Within HSE06 + spin-orbit coupling, electron carriers in As2 Ca3 P1 [P-62m, no. 189] is found to have a maximum S²σ/τ at 300 K for abs(S) ≥ 100 μV/K of 17 ×10¹⁰ W/(m K² s).
In1 Se3 Si1 [C2/m, no. 12] was studied in r2SCAN and r2SCAN+rVV10, where its maximum polar LO phonon wavenumber equals 463 cm-1.
Electron carriers in O1 Se1 Zr1 [P213, no. 198] was studied in r2SCAN + spin-orbit coupling, where its Seebeck coefficient (1e+18 cm⁻³ doping, 300 K) equals -638 uV/K, its Seebeck coefficient (1e+19 cm⁻³ doping, 300 K) equals -440 uV/K, its Seebeck coefficient (1e+20 cm⁻³ doping, 300 K) equals -249 uV/K and its Seebeck coefficient (1e+21 cm⁻³ doping, 300 K) equals -97 uV/K.
Within r²SCAN, CuScS2 [Pnma] (at 300 K) is found to have a phonon thermal conductivity of 2.1 W m⁻¹ K⁻¹, a lattice contribution to thermal conductivity in the isotopically pure limit of 2.1 W m⁻¹ K⁻¹, a lattice thermal conductivity κ_L for 100 nm grains of 1.5 W m⁻¹ K⁻¹, a lattice thermal diffusivity of 1.0 mm²/s, an isochoric volumetric heat capacity of 2.08 MJ/(m³ K) and a heat-capacity-weighted anharmonic linewidth (% of frequency) of 4.3.
Within r2SCAN + spin-orbit coupling, hole-type charge carriers in In2 S3 Te1 Zn1 [P1, no. 1] is found to have a Seebeck coefficient (1e+18 cm⁻³ doping, 300 K) of 469 uV/K, a Seebeck coefficient (1e+19 cm⁻³ doping, 300 K) of 278 uV/K, a Seebeck coefficient (1e+20 cm⁻³ doping, 300 K) of 128 uV/K and a Seebeck coefficient (1e+21 cm⁻³ doping, 300 K) of 56 uV/K.
Within r²SCAN, Cr1 Mg1 N2 [P63/mmc, no. 194] (evaluated at temperature T = 600 K) is found to have a lattice contribution to the thermal conductivity along a within one grain of size 100 nm of 21 W m⁻¹ K⁻¹, a lattice contribution to the thermal conductivity along b within one grain of size 100 nm of 21 W m⁻¹ K⁻¹ and a c-axis lattice thermal conductivity of a single 100 nm grain of 11 W m⁻¹ K⁻¹.
magnesium zirconate [R3c, no. 161] was studied in r²SCAN, where its largest longitudinal component of the piezoelectric stress tensor in any direction equals 0.55 C/m², its maximum longitudinal piezoelectric strain coefficient equals 4.1 pC/N, its max. shear d coefficient equals 9.3 pC/N, its abs(d_h) equals 3.6 pC/N, its maximum longitudinal piezoelectric voltage coefficient equals 24.5 mV m/N and its maximum piezoelectric coupling k² for the thickness mode equals 0.8 %.
Within r²SCAN, kesterite CZTSe is found to have a percent change in lattice parameter a per 1% change in volume of 0.34 and a per cent change in c-axis length for a unit-cell volume change of 1 per cent of 0.32.